formula; case; theory; remark; result
the gas-phase ligand exchange SiHCl3 + SiH(CH3)3 → SiH2Cl2 + SiCl(CH3)3; -; ωB97M-V//ωB97X-D3(BJ); not checked against measurements; H(TS) − H(separated reactants) at 298 K on the singlet (S = 0) surface 153.4 kJ mol⁻¹
the gas-phase oxidative addition Rh(CH2CHCH2)(CO)2 + NH3 → RhH(CH2CHCH2)(NH2)(CO)2; -; PBE0-D3(BJ)//ωB97X-D3(BJ); the same calculation in ωB97M-V missed its lab check on activation energies; H(TS) − H(separated reactants) at 298 K on the singlet (S = 0) surface 167.8 kJ mol⁻¹
gas-phase reaction Zr(OiPr)4 + H2O → Zr(OH)(OiPr)3 + iPrOH; -; ωB97M(2)//PBE0-D3(BJ); "not checked against measurements; the saddle lies below the separated products; the reactants first form a complex; the barrier from the reactants' complex may be much higher"; Δ‡H (one step, 298 K, from separated reactants) -10.7 kJ mol⁻¹
gas-phase reaction Co(iPr-amd)2 + NH3 → Co(NH2)(iPr-amd) + HiPr-amd; iPr-amd: N,N'-diisopropylacetamidinato; ωB97M(2)//PBE0-D3(BJ); "not checked against measurements; the saddle lies below the separated products; the reactants first form a complex; the barrier from the reactants' complex may be much higher"; Δ‡H (one step, 298 K, from separated reactants) -7.4 kJ mol⁻¹
gas-phase reaction ZrCl3(NHiPr) → ZrHCl3 + HN=CMe2; -; CCSD(T)//PBE0-D3(BJ); "not checked against measurements; the saddle lies below the separated products"; ΔH‡ (298 K), one step 151.6 kJ mol⁻¹
gas-phase addition pathway from MoOCl4 + N2H4 to Mo(NH2NH)(OH)Cl4; -; r2SCAN-D4//ωB97X-D3(BJ); not checked against measurements; H(TS) − H(separated reactants) at 298 K on the singlet (S = 0) surface 25.4 kJ mol⁻¹
gas-phase reaction MoF6 + Si(NH2)4 → Mo(NH2)F5 + SiF(NH2)3; "second reactant: a molecular model of an amino group; surface modeled: silicon nitride"; PBE0-D3(BJ)//ωB97X-D3(BJ); not checked against measurements; H(TS) − H(separated reactants) at 298 K on the singlet (S = 0) surface 18.8 kJ mol⁻¹
gas-phase reaction WF5 + SiH4 → WHF4 + SiH3F; -; ωB97M-V//PBE0-D3(BJ); not checked against measurements; "Δ‡H (one step, 298 K, from separated reactants) 31.8 kJ mol⁻¹; apparent Gibbs free energy barrier of the single step at 298 K and 1 bar, relative to infinitely separated reactants 78 kJ mol⁻¹; apparent Gibbs free energy barrier of the single step at 500 K and 1 bar, relative to infinitely separated reactants 110 kJ mol⁻¹; apparent Gibbs free energy barrier of the single step at 700 K and 1 bar, relative to infinitely separated reactants 141 kJ mol⁻¹"
gas-phase reaction Hf(CH3O)(MeCp)2(CH3) + SiH3NHSiH3 → Hf(N(SiH3)2)(CH3O)(MeCp)2 + CH4; "second reactant: a molecular model of an imide bridge; surface modeled: silicon nitride"; PW6B95-D3(BJ)//ωB97X-D3(BJ); not checked against measurements; H(TS) − H(separated reactants) at 298 K on the singlet (S = 0) surface 68.2 kJ mol⁻¹
gas-phase reaction Cu(dmap) + H2O → Cu(OH) + Hdmap; dmap: 1-dimethylamino-2-propoxo; ωB97M(2)//PBE0-D3(BJ); "not checked against measurements; the saddle lies below the separated products; the reactants first form a complex; the barrier from the reactants' complex may be much higher"; Δ‡H (one step, 298 K, from separated reactants) -78.9 kJ mol⁻¹
gas-phase reaction AlH2Cl → AlH + HCl; -; optB88-vdW//PBE0-D3(BJ); "the same calculation in ωB97M-V missed its lab check on main-group barriers; the saddle lies below the separated products"; enthalpy of activation at 298 K for a single step 261.4 kJ mol⁻¹
gas-phase reaction Y(NEt2)3 + NH3 → Y(NH2)(NEt2)2 + HNEt2; -; r2SCAN-D4//PBE0-D3(BJ); "not checked against measurements; the saddle lies below the separated products; the reactants first form a complex; the barrier from the reactants' complex may be much higher"; Δ‡H (one step, 298 K, from separated reactants) -58.3 kJ mol⁻¹
gas-phase conversion of Zn(C2H5)2 to Zn(SiCl3)(C2H5) via silylation by SiHCl3 with release of C2H6; -; r2SCAN-D4//ωB97X-D3(BJ); not checked against measurements; H(TS) − H(separated reactants) at 298 K on the singlet (S = 0) surface 118.6 kJ mol⁻¹
gas-phase reaction P(NiPr2)3 → PH(NiPr2)2 + iPrN=CMe2; -; ωB97M-V//PBE0-D3(BJ); not checked against measurements; "ΔH‡ (298 K), one step 330.6 kJ mol⁻¹; ΔG^‡ for one step at 298 K, 1 bar 325 kJ mol⁻¹; ΔG^‡ for one step at 500 K, 1 bar 322 kJ mol⁻¹; ΔG^‡ for one step at 700 K, 1 bar 319 kJ mol⁻¹"
gas-phase formation of SiH2IN(CH3)2 and H2 from SiH3N(CH3)2 and HI by protonolysis; -; CCSD(T)//ωB97X-D3(BJ); "the same calculation in ωB97M-V missed its lab check on activation energies; its basis overbinds saddles with such heavy atoms, so the barrier is probably too low"; H(TS) − H(separated reactants) at 298 K on the singlet (S = 0) surface 110.3 kJ mol⁻¹
gas-phase reaction Mo(OiPr)5 → MoH(OiPr)4 + Me2CO; -; ωB97M-V//PBE0-D3(BJ); "not checked against measurements; the saddle lies below the separated products"; "ΔH‡ (298 K), one step 145.7 kJ mol⁻¹; ΔG^‡ for one step at 298 K, 1 bar 149 kJ mol⁻¹; ΔG^‡ for one step at 500 K, 1 bar 150 kJ mol⁻¹; ΔG^‡ for one step at 700 K, 1 bar 151 kJ mol⁻¹"
gas-phase reaction Ge(NMe2)2 → GeH(NMe2) + MeN=CH2; -; CCSD(T)//PBE0-D3(BJ); not checked against measurements; ΔH‡ (298 K), one step 155.5 kJ mol⁻¹
gas-phase silylation Ir(MeCp)(chd) + SiH4 → Ir(SiH3)(chd) + MeCpH; MeCpH: 1-methylcyclopentadiene, chd: 1,3-cyclohexadiene; ωB97M-V//ωB97X-D3(BJ); "not checked against measurements; the saddle lies below the separated products; part of the path wasn't followed, so the barrier may be higher"; H(TS) − H(separated reactants) at 298 K on the singlet (S = 0) surface 102.7 kJ mol⁻¹
gas-phase formation of Co(CH3O)(CO)3 and CH3CHCH2 from Co(CH2CHCH2)(CO)3 and CH3OH by protonolysis; -; ωB97M-V//ωB97X-D3(BJ); this method missed its lab check on activation energies; Δ‡H at 298 K (triplet PES, referenced to separated reactants) 98.1 kJ mol⁻¹
gas-phase reaction Si(CH3)3(OCH3) + Si(NH2)4 → Si(CH3)3(NHSi(NH2)3) + CH3OH; "second reactant: a molecular model of an amino group; surface modeled: silicon nitride"; r2SCAN-D4//ωB97X-D3(BJ); not checked against measurements; H(TS) − H(separated reactants) at 298 K on the singlet (S = 0) surface 126.0 kJ mol⁻¹
gas-phase reaction SbBr3 + H2O → SbBr2(OH) + HBr; -; ωB97M(2)//PBE0-D3(BJ); "not checked against measurements; the saddle lies below the separated products; the barrier from the reactants' complex may be much higher"; Δ‡H (one step, 298 K, from separated reactants) 49.2 kJ mol⁻¹
gas-phase reaction HfCpCl3 + Si(OOH)(OSiH3)3 → Hf(OOSi(OSiH3)3)Cl3 + CpH; "second reactant: a molecular model of a hydroperoxide; surface modeled: silica"; ωB97M-V//ωB97X-D3(BJ); "not checked against measurements; another of the model's groups binds in the highest saddle, which may lie too low; part of the path wasn't followed, so the barrier may be higher"; H(TS) − H(separated reactants) at 298 K on the singlet (S = 0) surface 46.2 kJ mol⁻¹
the gas-phase abstraction Ru(cymene)(tmm) + OH → Ru(cyclo[C(C(CH3)2)CHCHC(CH3)CHCH])(tmm) + H2O; cymene: p-cymene, tmm: trimethylenemethane; PW6B95-D3(BJ)//ωB97X-D3(BJ); the same calculation in ωB97M-V missed its lab check on activation energies; Δ‡H at 298 K (doublet PES, referenced to separated reactants) -39.6 kJ mol⁻¹
gas-phase reaction P(OEt)3 → PH(OEt)2 + MeCHO; -; ωB97M-V//PBE0-D3(BJ); not checked against measurements; "ΔH‡ (298 K), one step 259.9 kJ mol⁻¹; ΔG^‡ for one step at 298 K, 1 bar 265 kJ mol⁻¹; ΔG^‡ for one step at 500 K, 1 bar 266 kJ mol⁻¹; ΔG^‡ for one step at 700 K, 1 bar 268 kJ mol⁻¹"
the gas-phase reaction MgEt2 + H2O → MgEt(OH) + C2H6; -; PBE0-D3(BJ); "not checked against measurements; the reactants first form a complex; the barrier from the reactants' complex may be much higher"; "Δ‡H (one step, 298 K, from separated reactants) -45.0 kJ mol⁻¹; entropy of activation at 298 K and 1 bar (elementary step, from separated reactants) -142 J/(mol K)"
the gas-phase protolysis WH2Cp2 + CH3OH → WH2(CH3O)Cp + CpH; -; ωB97M-V//ωB97X-D3(BJ); "this method missed its lab check on activation energies; part of the path wasn't followed, so the barrier may be higher"; H(TS) − H(separated reactants) at 298 K on the singlet (S = 0) surface 150.4 kJ mol⁻¹
gas-phase reaction Ga(OiPr) → Ga(OH) + propene; -; ωB97M-V//PBE0-D3(BJ); not checked against measurements; "ΔH‡ (298 K), one step 262.2 kJ mol⁻¹; ΔG^‡ for one step at 298 K, 1 bar 260 kJ mol⁻¹; ΔG^‡ for one step at 500 K, 1 bar 259 kJ mol⁻¹; ΔG^‡ for one step at 700 K, 1 bar 257 kJ mol⁻¹"
gas-phase reaction SbH2(NHtBu) → SbH2(NH2) + Me2C=CH2; -; CCSD(T)//PBE0-D3(BJ); not checked against measurements; ΔH‡ (298 K), one step 274.2 kJ mol⁻¹
gas-phase reaction GeCl3(OEt) → GeHCl3 + MeCHO; -; ωB97M-V//PBE0-D3(BJ); not checked against measurements; "ΔH‡ (298 K), one step 275.0 kJ mol⁻¹; ΔG^‡ for one step at 298 K, 1 bar 272 kJ mol⁻¹; ΔG^‡ for one step at 500 K, 1 bar 270 kJ mol⁻¹; ΔG^‡ for one step at 700 K, 1 bar 268 kJ mol⁻¹"
gas-phase reaction SnMe3(NHiPr) → SnMe3(NH2) + propene; -; PBE0-D3(BJ); not checked against measurements; "ΔH‡ (298 K), one step 253.4 kJ mol⁻¹; ΔS‡ (298 K, 1 bar), one step -4 J/(mol K)"
the gas-phase reaction BMe2(NMe2) → BHMe2 + MeN=CH2; -; PBE0-D3(BJ); not checked against measurements; "ΔH‡ (298 K), one step 247.2 kJ mol⁻¹; ΔS‡ (298 K, 1 bar), one step -7 J/(mol K)"
gas-phase reaction ZrCp2Cl2 + NH3 → ZrCpCl2(NH2) + CpH; -; ωB97M-V//PBE0-D3(BJ); "not checked against measurements; the barrier from the reactants' complex may be much higher"; "Δ‡H (one step, 298 K, from separated reactants) 142.9 kJ mol⁻¹; apparent Gibbs free energy barrier of the single step at 298 K and 1 bar, relative to infinitely separated reactants 186 kJ mol⁻¹; apparent Gibbs free energy barrier of the single step at 500 K and 1 bar, relative to infinitely separated reactants 217 kJ mol⁻¹; apparent Gibbs free energy barrier of the single step at 700 K and 1 bar, relative to infinitely separated reactants 246 kJ mol⁻¹"